Crystal & Case & Functional & Remark & ¹⁷O QCC (C_Q) [MHz] \\
\hline
amorphous InGaZnO4 of low density (4.75 g/cm³) & O atom (bonded to 1 In and 2 Ga at 1.84 to 2.11 Å) (the higher in coupling of 2 such), defect-free, quenched sample 5 & r2SCAN with semicore states & such values missed their lab check; a learned potential made the glass & 5.38 \\